Computed values

Compound, Method, Remark, Nearest-neighbor W distance at the saddle point of the minimum-barrier hop [Å], Height above the topmost atom of the clean surface at the saddle point of the lowest-barrier hop [Å], q_Bader at the saddle point of the easiest hop [e], "abs(μ_spin) on the adatom (Hirshfeld, easiest-hop saddle) [μ_B]"
single Mo adatom on W(110) with Ga in a quarter of its top layer, r2SCAN+rVV10, the added element's arrangement is assumed, 2.29, 1.45, 0.04, 0.10